DFT results

* pristine TiN(100), Mo(CO)6 adsorbed on a full inhibitor layer of trimethoxy(propyl)silane (bound by Si(nPr)(OMe)3 → SiC5H13O2* + CH3O*; 1.7 per nm²), less one molecule per cell,, A = 1.78 nm² per cell: rev-vdW-DF2//r2SCAN+rVV10 (remark: not checked against measurements; the adsorbed precursor has a lower state, perhaps behind a barrier) molecular adsorption energy (negative if bound) -0.81 eV
* OH-terminated amorphous HfO$_{2}$ (6.7 OH nm⁻²), H2O adsorbed on a full inhibitor layer of benzotriazole (bound by benzotriazole + OH* → C6H4N3* + H2O; 4.2 per nm²), A = 1.19 nm² per cell: rev-vdW-DF2//r2SCAN+rVV10 (remark: r2SCAN+rVV10 missed its lab check on layers' densities and losses; one patch of a glass that a learned potential made) molecular adsorption energy (negative if bound) -0.91 eV
* dried amorphous SiO2, with strained, exposed Si and 1.4 free OH per nm², methoxo(methyl)bis(methylcyclopentadienyl)hafnium adsorbed, 1.45 nm² cell: optB88-vdW//r2SCAN+rVV10 (remark: not checked against measurements; one patch of a glass that a learned potential made; the slab has a lower form) molecular adsorption energy (negative if bound) -2.27 eV